First-principles data

With rev-vdW-DF2, we obtain for the band of the symmetric Hf-O stretch of O bonded to C and Hf (mixed with the O-C stretch of CH3 bonded to O; one mode per cell) at the reacting site after the step O-Hf(OMe)3* + H2S → O-Hf(OMe)2(SH)* + MeOH (earlier: Hf(OMe)4 monomer binds at O-H and loses OMe as MeOH) on α-cristobalite SiO2(101) with 4.9 single silanols per nm² (1.6 nm² cell) (remark: the product may have lower forms) an average length of the bonds undergoing the stretching vibration of 1.927 Å.